compound & space group & system & method & remark & result \\
\hline
IrAuZn$_2$Ge$_2$ & #160 & - & PBEsol & - & DOS within ~0.2 eV of E$_F$ 0.402 states/eV per atom \\
TaVO4 & Cmmm & on the lattice of TaNbO4 & r2SCAN & - & DOS within ~0.2 eV of E$_F$ 0.250 states/eV per atom; spin polarization around the Fermi energy 96.00 %; largest local magnetic moment (spin contribution) 1.849 μB \\
NbV2Si6 & C222 & - & PBE & - & DOS within ~0.2 eV of E$_F$ 0.518 states/eV per atom \\
Ni$_2$CuSn & #40 & - & PBEsol & - & DOS within ~0.2 eV of E$_F$ 0.581 states/eV per atom \\
ReCuZnAl & #99 & under 8 GPa pressure & WC & - & DOS within ~0.2 eV of E$_F$ 0.725 states/eV per atom; average Fermi velocity 4.310 10⁵ m/s \\
RuCoNiSi6 & P3m1 & - & r2SCAN & - & DOS within ~0.2 eV of E$_F$ 0.324 states/eV per atom \\
CeLaRu4 & F-43m & - & LDA (VWN) & doubtful & DOS within ~0.2 eV of E$_F$ 0.992 states/eV per atom \\
Rh$_6$PbGe & #187 & biaxially strained by +1.2% in the (0001) plane & PBE & - & DOS within ~0.2 eV of E$_F$ 0.878 states/eV per atom; energy relative to the unstrained structure 4.150 meV atom⁻¹; average in-plane normal stress (+ tensile, − compressive) 3.452 GPa \\
TiNbCo$_4$ & #216 & - & PBE & - & DOS within ~0.2 eV of E$_F$ 1.460 states/eV per atom \\
Zr$_2$TiSSe$_5$ & #8 & uniaxial [010] strain of +2%, laterally clamped & PBE+D3(BJ) & - & DOS within ~0.2 eV of E$_F$ 0.122 states/eV per atom; energy relative to the unstrained structure 2.840 meV atom⁻¹; uniaxial stress (+ tensile, − compressive) 2.154 GPa \\
TiMo$_3$N$_2$ & #44 & [010]–[100] shear strain: +0.75% & PBEsol & - & DOS within ~0.2 eV of E$_F$ 0.383 states/eV per atom; energy relative to the unstrained structure 0.342 meV atom⁻¹; τ$_{shear}$ 1.260 GPa \\
ZnAl$_2$CGe & #156 & under 8 GPa pressure & rSCAN & - & DOS within ~0.2 eV of E$_F$ 0.356 states/eV per atom \\
Co$_2$RhPt & #156 & - & PBEsol & - & DOS within ~0.2 eV of E$_F$ 1.117 states/eV per atom; spin polarization around the Fermi energy -25.62 %; largest local magnetic moment (spin contribution) 1.938 μB \\
Mg3Cu3P4 & P-43m & - & PBE & - & DOS within ~0.2 eV of E$_F$ 0.539 states/eV per atom \\
Hg$_2$SbBr & #160 & - & LDA & - & DOS within ~0.2 eV of E$_F$ 0.176 states/eV per atom; average Fermi velocity 4.093 10⁵ m/s \\
Hf$_4$CrCN$_4$ & #160 & lattice fixed to that of Hf$_4$TiCN$_4$ & PBEsol & - & DOS within ~0.2 eV of E$_F$ 0.263 states/eV per atom; spin polarization around the Fermi energy -10.84 %; largest local magnetic moment (spin contribution) 2.227 μB \\
TiFe$_3$O$_6$ & #146 & - & PW91 & - & DOS within ~0.2 eV of E$_F$ 0.519 states/eV per atom; spin polarization around the Fermi energy -90.55 %; largest local magnetic moment (spin contribution) 3.661 μB \\
HfTaS3Se & P3m1 & -0.75% uniaxial strain along [1-100] & PBE+D3(BJ) & - & DOS within ~0.2 eV of E$_F$ 0.362 states/eV per atom; energy relative to the unstrained structure 0.480 meV atom⁻¹; uniaxial stress (+ tensile, − compressive) -1.029 GPa \\
TiWRu$_2$ & #123 & - & PBE & - & DOS within ~0.2 eV of E$_F$ 0.714 states/eV per atom; average Fermi velocity 4.520 10⁵ m/s \\
HfVCSi & #160 & under 20 GPa pressure & LAK & - & DOS within ~0.2 eV of E$_F$ 0.432 states/eV per atom; average Fermi velocity 4.111 10⁵ m/s; spin polarization around the Fermi energy 6.76 %; largest local magnetic moment (spin contribution) 0.596 μB \\
CoNiGeSi & P21 & +3.6% uniaxial strain along [010] & TPSS & - & DOS within ~0.2 eV of E$_F$ 0.462 states/eV per atom; energy relative to the unstrained structure 7.046 meV atom⁻¹; uniaxial stress (+ tensile, − compressive) 6.315 GPa \\
NaAsTe$_2$ & #127 & under 4.5 GPa pressure & PBEsol & - & DOS within ~0.2 eV of E$_F$ 0.521 states/eV per atom \\
ZrNbN2 & P4/mmm & +2% uniaxial strain along [001], other dimensions held & PBEsol & - & DOS within ~0.2 eV of E$_F$ 0.438 states/eV per atom; uniaxial stress (+ tensile, − compressive) 11.41 GPa \\
ordered Si$_{0.5}$Sn$_{0.5}$ & #166 & - & PBEsol & - & DOS within ~0.2 eV of E$_F$ 0.235 states/eV per atom; average Fermi velocity 4.621 10⁵ m/s \\
HfZrMo$_2$N$_4$ & #25 & biaxially strained by -1% in the (001) plane & PBEsol & - & DOS within ~0.2 eV of E$_F$ 0.309 states/eV per atom; energy relative to the unstrained structure 4.386 meV atom⁻¹; average in-plane normal stress (+ tensile, − compressive) -6.634 GPa \\
TiVC2 & R-3m & - & WC & - & DOS within ~0.2 eV of E$_F$ 0.408 states/eV per atom \\
Si5C3Ge2 & R3m & at 10 GPa & PBE & doubtful: the k-mesh, or the interpolation on it, may be too coarse & DOS within ~0.2 eV of E$_F$ 0.195 states/eV per atom \\
BaCaV$_2$O$_6$ & #187 & - & optB88-vdW & doubtful & DOS within ~0.2 eV of E$_F$ 0.471 states/eV per atom; spin polarization around the Fermi energy 76.61 % \\
Au$_2$Na & #227 & under uniaxial strain of -1.5% in the [110] direction & PBEsol & - & DOS within ~0.2 eV of E$_F$ 0.228 states/eV per atom; energy relative to the unstrained structure 1.327 meV atom⁻¹; uniaxial stress (+ tensile, − compressive) -1.567 GPa \\
LuNiFeO$_4$ & #160 & biaxially strained by +2.4% in the (0001) plane & PBE & doubtful & DOS within ~0.2 eV of E$_F$ 0.711 states/eV per atom; spin polarization around the Fermi energy -71.09 %; energy relative to the unstrained structure 7.937 meV atom⁻¹ \\
WReS$_2$Se$_2$ & #187 & - & LDA & - & DOS within ~0.2 eV of E$_F$ 0.372 states/eV per atom \\
WGeO$_4$ & #119 & - & PBEsol & - & DOS within ~0.2 eV of E$_F$ 0.104 states/eV per atom \\